Computed values

r2SCAN gives ScCo3P2 (C2/m) (remark: the magnetic order is undecided) a largest atomic magnetic moment of 0.22 μB, a magnetic polarization J of 0.02 T, an absolute spin polarisation at the Fermi level of 9 % and a ferromagnetic stabilization energy relative to the lowest competing magnetic order of 0.0 meV per magnetic atom. r2SCAN gives tetragonal LiMn2Ni9 (P4/mmm, No. 123) a largest atomic magnetic moment of 3.51 μB, a magnetic polarization J of 1.11 T, an absolute spin polarisation at the Fermi level of 51 % and a ferromagnetic stabilization energy relative to the lowest competing magnetic order of 9 meV per magnetic atom. r2SCAN predicts that cubic Ca48Ge7BO64 (Fm-3m, No. 225) (remark: the magnetic order is undecided) has a largest atomic magnetic moment of 0.13 μB, a magnetic polarization J of 0.01 T and an absolute spin polarisation at the Fermi level of 100 %. r2SCAN+U gives monoclinic CrSn(PO4)2 (P2_1/m, No. 11) a largest atomic magnetic moment of 3.09 μB, a magnetic polarization J of 0.00 T and a ferromagnetic stabilization energy relative to the lowest competing magnetic order of -2 meV per magnetic atom. r2SCAN gives PrNi3Ge2 (C2/m) (remark: 4f moments left out; the magnetic order is undecided) a largest atomic magnetic moment of 0.41 μB, a magnetic polarization J of 0.06 T, an absolute spin polarisation at the Fermi level of 0.00 % and a ferromagnetic stabilization energy relative to the lowest competing magnetic order of 0.0 meV per magnetic atom. r2SCAN+U+rVV10 gives monoclinic Cu7FeV8O32 (Cm, No. 8) (remark: the magnetic order is undecided) a largest atomic magnetic moment of 3.21 μB, a magnetic polarization J of 0.12 T and a ferromagnetic stabilization energy relative to the lowest competing magnetic order of 0.0 meV per magnetic atom. r2SCAN predicts that TaFe2 (P63/mmc) has a largest atomic magnetic moment of 2.55 μB, a magnetic polarization J of 1.24 T, an absolute spin polarisation at the Fermi level of 36 % and a ferromagnetic stabilization energy relative to the lowest competing magnetic order of 43 meV per magnetic atom. r2SCAN gives tetragonal ScNiBiO (P4/nmm, No. 129) (remark: the magnetic order is undecided) a largest atomic magnetic moment of 0.27 μB, a magnetic polarization J of 0.05 T, an absolute spin polarisation at the Fermi level of 43 % and a ferromagnetic stabilization energy relative to the lowest competing magnetic order of 0.0 meV per magnetic atom.